[DFT-HSE06] rutile SnO2 [P42/mnm], Ga on Sn's site next to interstitial H, charge +1, spin 1/2, about C1 symmetry, nucleus: Sn with 6 O at 2.02 to 2.18 Å, 2.18 Å from the atom with the most spin (remark: the isotropic part lacks core polarization): isotropic component of the tin-119 hyperfine tensor = 109 MHz, A_dip(¹¹⁹Sn) (A∥ = A_iso + 2A_dip) = 6.03 MHz